o-Hf0.5Zr0.5O2 (Pca2₁, polar), biaxially strained (+1%) (011) film, single Hf16Zr16O64 SQS, coherent polarization reversal, O-crossing path through Pbcm (cation planes traversed) by HSE06 on r2SCAN+rVV10 geometries (remark: not checked against measurements) → ferroelectric switching barrier 183.0 meV per formula unit